## polar orthorhombic (Pca21) Hf0.5Zr0.5O2 with In on 18.8% of the cation sites and compensating vacancies on 4.69% of the O sites, stress-free, one quasi-random Hf13Zr13In6O61 cell
r2SCAN results
remark: not checked against measurements; the polar phase is strongly distorted; a more distorted form of the stress-free polar phase is lower
B_VRH: 201 GPa
arithmetic mean of the Voigt and Reuss shear moduli: 83 GPa

## MoOBr2 on Si-terminated Mo5Si3(110)
rev-vdW-DF2 results
ΔZPVE on adsorption: 0.04 eV
sum of net atomic Bader charges over the adsorbate: -1.48 e
work function change upon adsorption at one adsorbate per 1.01 nm²: -0.13 eV
upper end of the adsorbate's harmonic vibrational spectrum: 639 cm⁻¹

## adsorbed acacH on Rh(111), Hacac: acetylacetone (enol)
r2SCAN+rVV10//rev-vdW-DF2 results
remark: the same calculation in rev-vdW-DF2 missed its lab check on binding energies; the slab's lower magnetic state isn't used
harmonic free energy of adsorption at 10 Pa and 200 °C: -0.56 eV
harmonic free energy of adsorption at 10 Pa and 300 °C: -0.25 eV
harmonic free energy of adsorption at 10 Pa and 400 °C: 0.06 eV

## Al3Sc in Pm-3m, vacancy-assisted In migration, on Al's site, paired with a vacancy of Al
optB86b-vdW on r2SCAN geometries results
remark: the same calculation in r2SCAN missed its lab check
Q at fixed vacancy concentration: 0.83 eV

## antipolar Pbca phase of ZrO2 with Sr substituted on 3.12% of the cation sites and 1.56% of the O sites vacant for charge compensation, clamped to the polar phase's (001) plane at 0% biaxial strain, in its own lowest orientation, one quasi-random Zr31SrO63 cell
HSE06 on r2SCAN+rVV10 geometries results
remark: not checked against measurements
HOMO offset relative to the polar Pca2_1 film, with levels aligned at the anions: -0.10 eV
conduction band minimum relative to that of the polar Pca21 film (aligned at the anions): 0.19 eV

## B1 MgO with 2 substitutional Be on the Mg sublattice per 16-formula-unit supercell, one quasi-random cell, (111) film at -1% biaxial strain, space group P1, pseudocubic axes a ≤ b ≤ c
PBEsol on r2SCAN+rVV10 geometries results
remark: not checked against measurements
a-axis Born effective charge averaged over the O atoms: -1.96 e
mean Born effective charge Z*_bb of O: -1.96 e
Born effective charge along c averaged over all O ions: -1.96 e

## amorphous In-Ga-Zn oxide (In:Ga:Zn = 2:1:3), Ga atom (neighbours O at 1.84, 1.85 and 1.86 Å; H at 1.61 Å; nearest metal In at 3.03 Å; 1.61 Å from the defect) at an O vacancy holding two H (charge 0; as two H on metals; the missing O was bonded to 1 In, 1 Ga and 2 Zn; nearest metals Ga at 1.9 Å, Zn at 2.1 Å, Zn at 2.1 Å, In at 2.4 Å and Zn at 3.3 Å)
LAK on r2SCAN geometries results
remark: such values missed their lab check; a learned potential made the glass
⁷¹Ga quadrupole coupling constant (C_Q): 14.4 MHz
quadrupole asymmetry parameter η: 0.73

## amorphous indium-zinc oxide (1:1 In:Zn), interstitial H (charge 0; as H on metal; nearest metals Zn at 1.6 Å, Zn at 1.9 Å, In at 2.4 Å, Zn at 3.1 Å and Zn at 3.2 Å)
r2SCAN results
remark: not checked against measurements; a learned potential made the glass; the structure isn't a minimum in HSE06; this form is never the stable one in HSE06
In, Ga and H hyperfine-induced ESR width (SD of the full spectrum about its centre): 13.7 mT
RMS field spread σ_B of the whole In, Ga and H EPR hyperfine pattern about its center of gravity (largest single-nucleus contribution excluded): 11.0 mT
participation ratio P of the spin distribution (~160-atom cell, whole cell = 1): 0.081

## amorphous oxide with a metal composition of In:Ga:Zn = 3:1:2, In atom (bonded to 6 O; to 5 O without the defect; 3.85 Å from the defect) at an O vacancy holding one H (charge -1; as H on metal; the missing O was bonded to 2 In and 2 Zn; nearest metals In at 1.3 Å, In at 1.7 Å, In at 2.8 Å, Zn at 3.8 Å and Ga at 3.8 Å)
r2SCAN results
remark: not checked against measurements; a learned potential made the glass; metals trap two of the electrons, and in HSE06 such forms are almost never as stable as charge +1; without the cell's charged background, about 0.2 eV higher per unit of positive charge; with the core hole its sign may differ
initial-state In 1s core-level binding energy shift relative to the In average in the defect-free film: -0.11 eV
initial-state In 1s core-level binding energy shift relative to the same atom in the defect-free structure: 0.04 eV

## the product complex of the gas-phase ligand exchange AlF3 + Al(C2H5)3 → Al(C2H5)F2 + Al(C2H5)2F, singlet
ωB97M-V//ωB97X-D3(BJ) results
remark: not checked against measurements
H − H(separated reactants) at 298 K: -228.4 kJ mol⁻¹

## methyl-terminated amorphous SiO2 with residual OH (2.8 Si-CH3 and 1.4 OH per nm²), a model of SiOCH, reaction O-H* + WF6 → O-WF5* + HF, 1.45 nm² cell
r2SCAN+rVV10 results
remark: one patch of a glass that a learned potential made; the slab may have a lower form
Bader charge of the reacting O atom at the transition state: -1.41 e
Bader charge of the reacting H atom at the transition state: 0.71 e
Bader charge of the reacting W atom at the transition state: 3.44 e
Bader charge of the reacting F atom at the transition state: -0.70 e

## amorphous oxide with a metal composition of In:Ga:Zn = 1:1:2, O atom (neighbours Zn at 1.90 Å (which has 4 O), Zn at 1.92 Å (4 O), Zn at 1.97 Å (4 O), Zn at 2.05 Å (4 O)), defect-free, quenched sample 5
r2SCAN ΔSCF results
remark: not checked against measurements; a learned potential made the glass
O 1s core-level binding energy shift relative to the O average in the defect-free film: -0.02 eV

## gaseous ZrF(OH), name: fluoro(hydroxo)zirconium
r2SCAN-D4//ωB97X-D3(BJ) results
remark: not checked against measurements; a ground state's spin is unsure; not a one-electron transition, so may not be a spectrum's first strong band
first vertical ionization energy: 6.96 eV

## amorphous oxide with a metal composition of In:Ga:Zn = 1:2:1, Zn atom (bonded to 4 O; 3.18 Å from the defect) at an O vacancy (charge +2; the missing O was bonded to 1 In and 2 Ga; nearest metals In at 1.8 Å, Ga at 2.1 Å, Ga at 2.9 Å, Zn at 3.2 Å and Ga at 3.3 Å)
HSE06 on r2SCAN geometries results
remark: such values missed their lab check; a learned potential made the glass
⁶⁷Zn quadrupolar coupling constant C_Q: -16.0 MHz

## O-vacancy defect near the interface of an amorphous Al2O3 film on amorphous InGaZnO4, 1.6 Å into the amorphous InGaZnO4 from interface 2, at a site bonded to 2 In + 2 Zn
TASK results
remark: one site in one model; includes a wider rearrangement of the stack; not converged with the cell's size; a lower structure may be missing; the same calculation in HSE06 missed its lab check
effective correlation energy U_eff at charge state +1: -0.85 eV

## ZnTe in F-43m, substitutional Ga solute on the Zn site at a coherent (111) twin boundary, a rotation twin, charge +1
r2SCAN results
remark: not checked against measurements
dopant segregation energy at the site closest to the fault plane, taken from the side of the polar fault with the lower dopant energy, negative values meaning segregation is favored: -0.001 eV

## C_Ta in TaSi2(10-12) (Si-terminated, site depth 0.8 Å), C relaxes off the site
r2SCAN+rVV10 on rescaled rev-vdW-DF2 geometries results
remark: the same calculation in rev-vdW-DF2 missed its lab check on pure metals; metastable, as a structure with a displaced host atom lies over 1 eV lower; reference state: a host atom moved far off its site; reference state: metastable, as the impurity lies lower away from the site
E_segr from a like site at 4.2 Å depth to this site (negative if exothermic): -1.53 eV

## Al3Y in P63/mmc, Al self-interstitial (Al_i)
r2SCAN + transition-state theory with r2SCAN vibrations results
remark: this method missed its lab check on diffusion in compounds
log10 of the defect diffusivity in the basal plane in cm²/s at 300 °C: -3.3

## Si44N62H26 model of a-SiN:H with 20% hydrogen content, reaction Si-H + NH3 → Si-NH2 + H2 of one molecule with one Si-H bond, at one 1.48 Å bond picked for a low transition state, with the attacked Si bonded to H at 1.48, N at 1.72, N at 1.73 and N at 1.75 Å, and the leaving H to 1 Si, with the molecule beside it, before it reacts
r2SCAN+rVV10 results
remark: the glass is a bond-switching model
leaving-group distance d(Si–H_lg) at the attacked Si: 1.53 Å
distance of the molecule's nitrogen atom from the attacked silicon atom: 2.02 Å
d(N_molecule–H_transferred): 1.02 Å
H(leaving)–H(transferred) distance: 2.16 Å

## aqueous [Ni(OH)(H2O)5]²⁺, octahedral, quartet
B3LYP-D4/C-PCM with 12 explicit outer waters results
remark: a ligand is largely a radical, so the oxidation state is only formal
mean Ni–OH bond distance: 1.926 Å
average Ni–OH₂ bond length: 2.095 Å
average number of hydrogen bonds donated to outer-sphere water molecules: 11
mean number of H-bonds accepted by the solute from the outer waters: 3

## amorphous InGaZnO4, O atom (neighbours Ga at 1.86 Å (which has 4 O), Zn at 1.91 Å (4 O), Zn at 1.97 Å (4 O); 2.43 Å from the defect) at interstitial H (charge 0; as H on metal; nearest metals Zn at 1.8 Å, Zn at 2.7 Å, Ga at 3.0 Å, Ga at 3.3 Å and Ga at 3.3 Å)
LAK on r2SCAN geometries results
remark: a learned potential made the glass; this form is never the stable one in HSE06
s contribution to the local spin moment in the PAW sphere: 0.007 electrons
p-electron spin moment of the atom within its PAW sphere: 0.103 electrons

## As2Se3 in C2/m, Ru replacing As (Ru_As), on the 4i site with 6 Se neighbours at a mean 2.68 Å
r2SCAN+rVV10 with HSE06 band edges results
remark: a charge may not be stable; the carriers may be the host's own; a further charge may be stable; this method missed its lab check
lowest stable charge state q: -3 e

## (11-20)-oriented α-AlF3, reaction Al(acac)3* → Al vacancy + Al(acac)3(g) at a top Al atom (originally bonded to 5 F), 1.39 nm² cell
HSE06-D3(BJ)//r2SCAN+rVV10 results
remark: not checked against measurements; a state may be metastable
E_des of the etch product: 4.09 eV

## HfF4(100), reaction Hf* + 4 F* + CH3COOH(g) → Hf vacancy + HfF3(CH3COO)(g) + HF(g) at a top Hf atom (originally bonded to 6 F), 1.52 nm² cell
RPBE//r2SCAN+rVV10 results
remark: r2SCAN+rVV10 missed its lab check on which materials etch
overall reaction energy per removed atom: 1.10 eV

## potassium–indium neutral-atom pair in isolation, lowest electronic state found
scalar-relativistic r2SCAN results
energy of the highest occupied orbital at an internuclear distance of 2 Å: -2.92 eV
energy of the highest occupied orbital at an internuclear distance of 2.2 Å: -2.81 eV
energy of the highest occupied orbital at an internuclear distance of 2.4 Å: -2.71 eV
energy of the highest occupied orbital at an internuclear distance of 2.6 Å: -2.62 eV
energy of the highest occupied orbital at an internuclear distance of 2.8 Å: -2.85 eV
energy of the highest occupied orbital at an internuclear distance of 3 Å: -2.70 eV

## RhCl(CO)2 + AlI3 → AlClI3 + Rh(CO)2 reaction with all species adsorbed on Al/Rh-terminated RhAl(110)
harmonic transition-state theory on optB88-vdW//rev-vdW-DF2 results
remark: the same calculation in rev-vdW-DF2 missed its lab check on barriers; close to its periodic image, so may depend on the cell's size; no saddle, as the path falls straight to the products
common logarithm of the rate constant of the forward reaction in s⁻¹ per site, at 200 °C and unit coverages: -9.6
common logarithm of the rate constant of the forward reaction in s⁻¹ per site, at 300 °C and unit coverages: -5.7
common logarithm of the rate constant of the forward reaction in s⁻¹ per site, at 400 °C and unit coverages: -2.9
log₁₀(k_−1/s⁻¹), reverse step, per site with θ = 1 for each reacting adsorbate, T = 300 °C: -9.2

## the gas-phase oxidative addition Co(CO)2(NO) + CH3OH → CoH(CH3O)(CO)2(NO)
transition-state theory with Eckart tunneling on r2SCAN-D4//ωB97X-D3(BJ) results
remark: the same calculation in ωB97M-V missed its lab check on rates; spin-contaminated; may be far slower at low pressure
base-10 logarithm of the limiting high-pressure rate constant k_∞ in cm³ molecule⁻¹ s⁻¹ at 100 °C: -26.9
base-10 logarithm of the limiting high-pressure rate constant k_∞ in cm³ molecule⁻¹ s⁻¹ at 200 °C: -24.3
base-10 logarithm of the limiting high-pressure rate constant k_∞ in cm³ molecule⁻¹ s⁻¹ at 300 °C: -22.5
base-10 logarithm of the limiting high-pressure rate constant k_∞ in cm³ molecule⁻¹ s⁻¹ at 400 °C: -21.3

## formation of the Si(SH)2⁺/SH⁻ ion pair in electron collisions with free Si(SH)3 molecules
r2SCAN-D4//ωB97X-D3(BJ) results
remark: not checked against measurements
thermochemical threshold at 0 K: 8.38 eV

## amorphous Si3N4 film surface with NH2 and NH site densities of 4.3 and 4.3 nm⁻², respectively, 1,2-ethanedithiol adsorbed, 1.16 nm² cell
r2SCAN+rVV10 results
remark: not checked against measurements; one patch of a glass that a learned potential made; the slab has a lower form
adsorption energy for molecular (undissociated) adsorption, negative if favorable: -0.80 eV

## the reactant complex of the gas-phase oxidative addition Ni(PF3)3 + Si2H6 → Ni(SiH3)2(PF3)3, singlet
ωB97M-V//ωB97X-D3(BJ) results
remark: not checked against measurements
H − H(separated reactants) at 298 K: -73.5 kJ mol⁻¹

## gaseous carbon tetrachloride (CCl4), Cl atom (bonded to C; one of 4 alike), isolated molecule
RPBE ΔSCF on r2SCAN+rVV10 geometries results
vacuum-referenced Cl 2p3/2 core-level binding energy calibrated against one experimental peak: 206.76 eV
Cl 2p3/2 core-level shift with respect to H-bound Cl in gaseous HCl: -0.63 eV

## the gas-phase dissociative ionization e⁻ + AsO2I → AsO2⁺ + I + 2 e⁻
ωB97M-V//ωB97X-D3(BJ) results
remark: not checked against measurements
thermochemical threshold at 0 K: 11.89 eV